film of MoP(0001) on AlN(0001)A, lattice match 3 / r2SCAN+rVV10 (remark: this method failed a lab check: work of separation) / work of interfacial separation: 4.05 J m⁻²
GdSi2 on Si(110) / DFT (r2SCAN) / interfacial energy γ: 0.782 J m⁻²